When the Se–As complex (Se_Si–As_Si) in diamond cubic Si (space group #227) (net spin moment: 0 μB for charge +1, 1 μB for charge 0) is calculated with HISS (remark: from an extrapolated curve; such barriers missed their lab check, and real ones can be far lower), the ΔEb for electron capture, q = +1 (classical, from potential energy curves along the configuration coordinate) is 0.08 eV.
We ran r2SCAN+SOC + Boltzmann transport with a constant relaxation time on Ge2LaPt2 (space group #14) (r2SCAN-relaxed structure, b < c < a) (remark: the same calculation in r2SCAN missed its lab check on Hall coefficients for a constant mean free path; so anisotropic that a polycrystal's value can lie far from the mean) and found that its ordinary RH at 295 K (low-field limit, directional average, negative if electron-like) is -1.13 ×10⁻¹⁰ m³/C.
When a (001) superlattice of perovskite SrTiO3 and BaTiO3 (1 and 3 cation planes in turn, stress-free, space group Cm, pseudocubic axes a ≤ b, single domain at 0 K and fixed strain) is calculated with r2SCAN+rVV10 with PBEsol's Born charges and ε∞ (remark: this method missed its lab check; functionals disagree over twofold along one direction; the cell is polar, so this may be a frozen ferroelectric's response; omits the quantum motion that keeps real SrTiO3 non-polar), the avg. static dielectric constant κ is 68.1, the static εr normal to the layers is 58.9, the total (electronic + ionic) dielectric constant along a is 72.7, the static dielectric constant along b is 72.7 and the static permittivity εc is 58.9.
We ran binary-encounter-Bethe (BEB) theory on Hartree-Fock orbitals with an ωB97M-V threshold on gaseous Cu(NEtMe) (name: (ethylmethylamido)copper) (remark: not checked against measurements; Hartree-Fock's electronic state may differ from DFT's) and found that its total electron-impact ionization cross section at 50 eV is 12.7 Å², its total electron-impact ionization cross section at 70 eV is 13.7 Å², its total electron-impact ionization cross section at 100 eV is 13.8 Å², its total electron-impact ionization cross section at 200 eV is 11.7 Å², its total electron-impact ionization cross section at 500 eV is 7.44 Å² and its total electron-impact ionization cross section at 1000 eV is 4.69 Å².